PBE+D3 predicts that a nanosheet of rhombohedral BiSbTe3 in R3m (1-layer-thick film) has an average electron effective mass of 0.10 m_e.
LDA gives ScSbSeTe2 in R3m (remark: doubtful) an average electron effective mass of 0.97 m_e.
r2SCAN gives triclinic Al2N4ScY in P1 (remark: doubtful) an average electron effective mass of 0.40 m_e.
RPBE predicts that cubic Ce3O8Zr in Pm-3m (remark: doubtful) has an average electron effective mass of 6.22 m_e.